Simulation summary

We ran MACE-MPA-0 (machine-learned potential) on Ti3Ru3Si2Ge [P-6] (remark: doubtful: it relaxed to a cell whose proportions differ from the given one's by over 8%) and found that its lowest ω_opt(Γ) (< 0 if imaginary) is 96.21 cm-1. We ran MS0 on TiNbMo₂O₆ [#146] and found that its total magnetic moment per atom is 0.30 μ_B/atom. When CuAl₅ [#164] is calculated with HSE06 (remark: doubtful: it includes the strain energy of another functional's geometry), the formation energy is -0.04 eV per atom. When C₁₀H₁₆N₂O₂ [#2] (external pressure of 1 GPa) is calculated with DD-RSH-CAM, the calculated VBM–CBM gap is 5.95 eV. When Sb₇AlN₄P₄ [#156] is calculated with r2SCAN, the mean atomic volume is 25.0 Å³ per atom. We ran MACE-MPA-0 (machine-learned potential) on Fe₃AlN₄ [#160] (ε_biax = -1.2% in the (0001) plane) and found that its mean atomic volume is 9.9 Å³ per atom. We ran PBEsol on WIn₂OF₅ [#107] (external pressure of 3 GPa) and found that its mean atomic volume is 15.9 Å³ per atom. When TlFeSe₂ [#12] ([010] axis strained by -3%, remaining dimensions unchanged) is calculated with HSE03 (remark: not the ground state; doubtful), the strain energy Es is 6.274 meV per atom and the uniaxial stress σ (positive in tension) is -2.603 GPa. We ran r2SCAN on Ca2ZnO2I2 [C2/m] and found that its formation energy is -2.23 eV per atom. When TaMnCoAl [#216] is calculated with PET-OMat-S+D3(BJ) (machine-learned potential), the formation energy is -0.43 eV per atom. When Pt₇Al [#225] (keeping the Hg₇Al lattice) is calculated with HSE06, the calculated VBM–CBM gap is 0.00 eV. We ran vdW-DF on Zn₅Ir₆Al [#71] and found that its density of electronic states g(E) within roughly 0.4 eV on either side of the Fermi level is 0.694 states/eV per atom.